At the scalar-relativistic r2SCAN level, an isolated Ga⁰–Hg⁰ atom pair (putative electronic ground state) shows an energy difference ΔE between the second-lowest and lowest electronic configurations found at a separation of 2.4 Å of 0.71 eV and an energy difference ΔE between the second-lowest and lowest electronic configurations found at a separation of 2.6 Å of 0.49 eV.
According to HSE06 on r2SCAN geometries, an O atom (bonded to 2 In and 2 Zn at 1.95 to 2.21 Å) in amorphous In-Ga-Zn-O (In:Ga:Zn = 1:1:2) (pristine, quenched model 6) (remark: such values missed their lab check; a learned potential made the glass) has a ¹⁷O C_Q of 2.27 MHz.
According to optB88-vdW//rev-vdW-DF2, the reaction WF* → W* + F* on Si-terminated tetragonal WSi2(112) (remark: this method puts whole depositions too far uphill) has a reaction energy at infinite separation of the adsorbed species of 0.48 eV.
According to PBE0-D3(BJ)//ωB97X-D3(BJ), the gas-phase reaction CH3C(O)OH + cyclo[CH2SiH2CH2SiH2] → CH3SiH2CH2SiH2OC(CH3)O (second reactant: a molecular model of a carbosilane ring of two Si; surface modeled: a low-k organosilicate) (remark: not checked against measurements) has an enthalpy of the singlet transition state relative to the separated reactants at 298 K of 87.0 kJ mol⁻¹.
At the HSE06-D3(BJ)//r2SCAN+rVV10 level, the etch reaction MgCl2(s) + 2 CF3COOH(g) → Mg(CF3COO)2(g) + 2 HCl(g) of bulk MgCl2 (R-3m) (remark: only r2SCAN+rVV10 has a lab check's verdict) shows an overall reaction energy per removed atom of 2.36 eV.
At the LAK + Boltzmann transport level, Al-terminated θ-CuAl2(100) under a thin melt-quenched TiN layer (overlayer of 43 atoms/nm², averaged over 2 samples, substrate cut with its top layer 1.09 Å above the next (Al) layer, surface cell area 115 Å²) (remark: the same calculation in r2SCAN missed its lab check on pure metals; a learned potential made the layer; the bare face reconstructs in this cell; so thin a layer can crystallize, which makes the result depend on the cell) shows a 1 - p (0 for a specular surface) of 0.830, a surface-scattering contribution to the resistivity–thickness product per surface, thick-film limit, averaged over current directions of 12.34 μΩ cm nm, a thickness-normalised excess resistivity Δρ·d for one surface of a thick film, current in the [001] direction of 10.87 μΩ cm nm and a thickness-normalised excess resistivity Δρ·d for one surface of a thick film, current in the [010] direction of 13.80 μΩ cm nm.
According to RPBE + Boltzmann transport with electron-phonon scattering, AlB2-type VB2 (P6/mmm) (remark: the same calculation in r2SCAN missed its lab check) has an a-axis phonon-limited resistivity at 295 K of 9.58 micro-ohm cm, an electrical resistivity due to phonon scattering at 295 K, current along c of 7.04 micro-ohm cm, a phonon-limited ρ (295 K, from direction-averaged σ) of 8.55 micro-ohm cm and an electron mean free path λ at 295 K, from the ρλ product and the phonon-limited resistivity of 8.48 nm.
According to scalar-relativistic r2SCAN, an isolated H⁰–Rb⁰ atom pair (putative electronic ground state) has an energy difference ΔE between the second-lowest and lowest electronic configurations found at a separation of 0.35 Å of 0.92 eV, an energy difference ΔE between the second-lowest and lowest electronic configurations found at a separation of 0.4 Å of 0.85 eV, an energy difference ΔE between the second-lowest and lowest electronic configurations found at a separation of 0.45 Å of 0.74 eV, an energy difference ΔE between the second-lowest and lowest electronic configurations found at a separation of 0.5 Å of 0.61 eV, an energy difference ΔE between the second-lowest and lowest electronic configurations found at a separation of 0.6 Å of 0.32 eV and an energy difference ΔE between the second-lowest and lowest electronic configurations found at a separation of 0.7 Å of 0.02 eV.
At the r2SCAN level, an O atom (bonded to 1 In and 2 Ga; 3.09 Å from the defect) at an O vacancy (charge +2; the missing O was bonded to 1 In and 2 Ga; nearest metals Ga at 2.0 Å, In at 2.4 Å, Ga at 2.6 Å, Zn at 2.6 Å and In at 3.2 Å) in amorphous In-Ga-Zn-O (In:Ga:Zn = 1:2:1) (remark: such values missed their lab check; a learned potential made the glass; includes a lasting rearrangement of the glass) shows a ¹⁷O C_Q of 4.58 MHz and a ηQ of 0.54.
According to r2SCAN, an O atom (bonded to 1 In and 2 Zn; 2.88 Å from the defect) at an O vacancy holding one H (charge -1; as H on metal; the missing O was bonded to 1 In, 1 Ga and 2 Zn; nearest metals In at 1.4 Å, In at 2.1 Å, In at 2.1 Å, Zn at 3.0 Å and Ga at 3.4 Å) in amorphous In-Ga-Zn-O (In:Ga:Zn = 4:2:3) (remark: such values missed their lab check; a learned potential made the glass; metals trap two of the electrons, and in HSE06 such forms are almost never as stable as charge +1) has a ¹⁷O C_Q of 4.35 MHz and a ηQ of 0.24.
According to r2SCAN+rVV10//rev-vdW-DF2, the reaction WF6(g) + 3/2 SiH2Cl2(g) → W(s) + 3/2 SiF4(g) + 3 HCl(g) (remark: this method missed its lab check, putting depositions too far uphill) has a ΔE_rxn (electronic) of -2.88 eV, a ΔrG at 200 °C, pi = 1 bar for every gas of -4.05 eV, a ΔrG at 300 °C, pi = 1 bar for every gas of -4.28 eV and a ΔrG at 400 °C, pi = 1 bar for every gas of -4.52 eV.
According to optB88-vdW//rev-vdW-DF2, the elementary step SiCl₃N(CH₃)₂* → SiCl₂N(CH₃)₂* + Cl* over the silicon-terminated (021) facet of C49-phase TiSi₂ (axis convention a < c < b) (remark: not checked against measurements) has a reaction energy at infinite separation of the adsorbed species of -0.90 eV.
At the RPBE//r2SCAN+rVV10 level, the removal of one surface atom as Rh(g) on O-covered Rh(100) at a coverage of 0.9 O atoms/nm², starting from the clean surface (surface unit cell of 1.15 nm²) (remark: not checked against measurements; an upper bound) shows a ΔE_rem (minimum over sites found, any ligands supplied by the surface) of 5.20 eV.
According to rev-vdW-DF2//r2SCAN+rVV10, the etch step (*Si)GeH(OH)2 + HF(g) → *SiH + GeHF(OH)2(g) (HF breaking the last Ge-Si back bond) on (111) surface of silicon with one H atop every top-layer Si atom (surface unit cell of 1.15 nm²) (remark: r2SCAN+rVV10 missed its lab check on barriers) has an activation energy Ea, referenced to the adsorbed state of 1.83 eV, a saddle-point energy relative to the separated reactants of 1.32 eV and an activation energy of the reverse reaction, measured from the adsorbed products of 1.72 eV.
At the r2SCAN level, Mn at the symmetric tilt GB in hcp Ru with boundary plane (10-12) and tilt axis [1-210] (on Ru sites, solute coverage 2.92 atoms/nm²) (remark: the functionals differ on the solute's moment) shows a μ(Mn solute) of 2.76 μB.
According to LDA, charge-compensated Zn-doped tetragonal Hf₀.₅Zr₀.₅O₂ (P42/nmc) with Zn on 9.38% of cation sites and vacancies on 4.69% of O sites (zero pressure, one Zr₁₅Hf₁₄Zn₃O₆₁ SQS) (remark: the same calculation in r2SCAN+rVV10 missed its lab check; the tetragonal cell is distorted, and is tetragonal only on average) has an εr^S (static, mean) of 25.5, a lowest principal low-frequency permittivity at constant strain, electronic plus ionic of 24.7, an intermediate principal static dielectric constant at constant strain of 24.7 and a largest principal static relative permittivity ε^S of 27.2.
At the transition-state theory on ωB97M-V//r2SCAN+rVV10 level, the reaction O-H* + SiH3(NiPr2) → O-SiH3* + HNiPr2 (first ligand exchange) on hydroxyl-covered α-Al₂O₃(0001) surface bearing 15.3 bridging OH groups nm⁻² (surface cell area 1.37 nm²) (remark: r2SCAN+rVV10 missed its lab check on barriers) shows a log10 k (s⁻¹) for barrier crossing from the adsorbed state, 100 °C of -2.3, a log10 k (s⁻¹) for barrier crossing from the adsorbed state, 200 °C of 0.7, a log10 k (s⁻¹) for barrier crossing from the adsorbed state, 300 °C of 2.7 and a log10 k (s⁻¹) for barrier crossing from the adsorbed state, 400 °C of 4.0.
At the r2SCAN level, the Ge-Ga pair (Ge_Si–Ga_Si) in quartz (silica) (P3₂21) (charge -1, atom: O with 1 Ge at 1.70 Å and 1 Ga at 1.83 Å, 1.7 Å from the defect) shows an O Bader charge q (ground state) of -1.27 e and a Bader charge difference Δq of O (defective minus pristine crystal) of 0.36 e.
According to r2SCAN+rVV10, calcium-doped Hf₀.₅Zr₀.₅O₂, antipolar orthorhombic phase (Pbca), 3.12% of cation sites doped, 1.56% of oxygen sites vacant as compensation (Zr₁₆Hf₁₅CaO₆₃ SQS supercell, one configuration, matched to the polar phase's (111) plane at 0% biaxial strain, own lowest-energy orientation) (remark: not checked against measurements) has an energy relative to the polar o-phase (Pca2_1) film of -13.7 meV per formula unit.
At the r2SCAN level, Al substituting for Co at the coincidence interface of Si-terminated CoSi2(111) with Ti(0001) (ground-state site, 1 solute atom / 0.86 nm², 7:12 surface-cell match, in-plane rotation 10.9°, strain in Ti -2.2% and -2.2%) (remark: an idealized interface, with no sites tried inside the Ti; the partner has distorted; the host has moments that may be an artifact; the interface was relaxed in a higher electronic state) shows a closest Al-Si separation at the solute atom of 2.40 Å, a closest Al-Ti separation at the solute atom of 2.58 Å, a net Bader charge of the Al solute of 1.56 e, a m_Hirshfeld of the Al solute of 0.01 μB and an aluminum solute atomic volume from Voronoi analysis of 13.5 Å³.
According to PBEsol on r2SCAN+rVV10 geometries, a perovskite SrTiO₃/LaAlO₃ (001) superlattice (2 cation planes alternating with 2, at zero stress, P4bm space group, pseudo-cubic axes ordered a ≤ b) (remark: not checked against measurements) has an average BEC of Ti along a of 6.92 e, an average Born dynamical charge of Ti along b of 6.92 e, an average c-axis Born charge of titanium of 5.30 e, an average BEC of Al along a of 2.94 e, an average Born dynamical charge of Al along b of 2.94 e and an average c-axis Born charge of aluminum of 3.49 e.
According to HSE06, Er-substituted wurtzite GaN (8.33% cation-site substitution) (zero pressure, one Ga₄₄Er₄N₄₈ SQS) (remark: this method missed its lab check; 4f levels left out) has a calculated energy gap (counting any defect levels) of 3.17 eV.
According to harmonic transition-state theory on optB88-vdW//rev-vdW-DF2, the reaction TiI* → Ti* + I* on Si-terminated TiSi(210) (axes b < c < a) (remark: the same calculation in rev-vdW-DF2 missed its lab check on barriers) has a log10 of the forward rate coefficient in s⁻¹ at 200 °C of 2.0, a log10 of the forward rate coefficient in s⁻¹ at 300 °C of 3.8, a log10 of the forward rate coefficient in s⁻¹ at 400 °C of 5.1 and a log₁₀(k_−1/s⁻¹), reverse step, per site with θ = 1 for each reacting adsorbate, T = 300 °C of 12.9.
At the r2SCAN-D4//ωB97X-D3(BJ) level, electron-impact ion-pair dissociation of gas-phase [TaCl₅]2 into TaCl₅⁺ and TaCl₅⁻ (remark: not checked against measurements) shows a 0 K thermochemical threshold energy of 8.34 eV.
According to HSE06 (relaxed in HSE06), an interstitial N2 molecule in amorphous In-Ga oxide (In:Ga = 1:5) (at a site beside a void where it rests at charge 0 as an N2 molecule, with N bonded to no metal, and N bonded to no metal, Fermi level at the conduction band minimum, against N2 gas) (remark: a learned potential made the glass; not checked against measurements; without dispersion; one site in one model) has a defect formation energy, q = 0 of 1.26 eV.
At the HSE06 on r2SCAN geometries level, a Ga atom (bonded to 4 O; 2.88 Å from the defect) at interstitial H (charge +1; as a hydroxyl; nearest metals In at 2.3 Å, Ga at 2.4 Å, In at 2.5 Å, Ga at 2.6 Å and Ga at 2.9 Å) in InGaZnO₄ in the amorphous phase (remark: such values missed their lab check; a learned potential made the glass) shows a ⁷¹Ga QCC (C_Q) of -13.6 MHz.
According to r2SCAN-D4//ωB97X-D3(BJ), the gas-phase ion-pair formation e⁻ + GaCl2(NEtMe) → GaCl(NEtMe)⁺ + Cl⁻ + e⁻ (remark: not checked against measurements) has a 0 K thermochemical threshold energy of 7.70 eV.
At the LAK on r2SCAN geometries level, P63mc 4H-SiC with 1.56% substitution of C by Ga (7.6×10²⁰ cm⁻³) (r2SCAN cell dimensions of the dopant-free crystal, periodic neutral dopants, h site 4-fold coordinated by Si, local point group 3m, spin-orbit effects excluded) (remark: not checked against measurements; another form is close in energy, and other methods may prefer it) shows a calculated mean energy of the lowest minority-spin impurity band in the gap (above the valence band edge) of 0.91 eV, a calculated bottom of the lowest minority-spin impurity band in the gap (above the valence band edge) of 0.87 eV, a calculated top of the lowest minority-spin impurity band in the gap (above the valence band edge) of 0.93 eV, a fractional occupancy of the lowest in-gap impurity band in the minority spin channel of 100 %, a share on Ga of the lowest minority-spin impurity band in the gap of 30 % and a contribution of the neighbors of Ga to the lowest minority-spin impurity band in the gap of 26 %.
According to r2SCAN+rVV10, the reaction RuCp2 → C10H9Ru* + H* (by C-H scission; RuCp2 = bis(cyclopentadienyl)ruthenium) at a full inhibitor layer of 3-hexyne (bound by hexyne → C6H9* + ½ H2; 2.7 per nm²), less one molecule per cell, on bare Cu(111) (1.48 nm² cell) (remark: not checked against measurements; an unconfirmed saddle; the inhibitors move aside, over an unknown barrier) has a ΔE‡ relative to the separated reactants of 0.43 eV, an activation energy Ea referenced to the adsorbed state of 1.33 eV and a ΔE‡ shift of the TS level by the inhibitor (inhibited − uninhibited, best site on each) of 0.21 eV.
According to r2SCAN+rVV10, Zn-substituted wurtzite BeO (4.17% cation-site substitution) (zero pressure, one Be₄₆Zn₂O₄₈ SQS) has an ECN(Be) of 4.0, an average length of bonds to Be of 1.648 Å, an ECN(Zn) of 4.0, an average length of bonds to Zn of 1.884 Å, an ECN(O) of 3.9 and an average length of bonds to O of 1.651 Å.
According to rev-vdW-DF2, solid Ta(C5H10N)5 (C5H10N has SMILES C1CC[N-]CC1) (molecular crystal, space group P21/c, Z = 4 in the primitive cell) has a D_calc of 1.515 g cm⁻³ and a lattice parameter (unique axis) of 10.092 Å.
At the B2GP-PLYP-D3(BJ)//ωB97X-D3(BJ) level, the reaction SnH₃F(g) + e⁻ → SnH₃(g) + F⁻(g) (remark: not checked against measurements) shows a 0 K thermochemical threshold energy of 1.64 eV.